{"formula": "a free-standing (011) film of 8 cation layers cut from polar orthorhombic (Pca21) Hf0.5Zr0.5O2", "case": "polar axis c, Hf and Zr in alternate planes, at -1.5% biaxial strain, bare, faces named by its polarization as cut", "xc": "r2SCAN+rVV10", "remark": "not checked against measurements", "normal stress along the film's 5.17 Å in-plane cell edge for bulk material under identical strain (compression negative) [GPa]": -6.62, "bulk in-plane stress normal to the 5.17 Å cell axis at the film's strain (negative if compressive) [GPa]": -5.50, "bulk shear stress magnitude τ at the same strain (in-plane, along the 5.17 Å cell edge) [GPa]": 0.04}
{"formula": "Pca2_1 HfO₂ (101) slab in vacuum (8 cation layers)", "case": "polar axis c, at +3% biaxial strain, bare", "xc": "r2SCAN+rVV10", "remark": "not checked against measurements", "normal stress along the film's 5.17 Å in-plane cell edge for bulk material under identical strain (compression negative) [GPa]": 12.45, "bulk in-plane stress normal to the 5.17 Å cell axis at the film's strain (negative if compressive) [GPa]": 8.34, "bulk shear stress magnitude τ at the same strain (in-plane, along the 5.17 Å cell edge) [GPa]": 0.04}